Computed values

We ran rev-vdW-DF2 on HCO adsorbed on the Mo(110) surface precovered with 2.7 × 10^14 N(CH3)2/cm² (surface cell area 1.12 nm²) and found that its nearest-neighbour C_ads–Mo_surf distance is 2.13 Å, its nearest-neighbour O_ads–Mo_surf distance is 2.06 Å, its C–H bond length in the adsorbate is 1.11 Å and its C–O bond length in the adsorbate is 1.44 Å.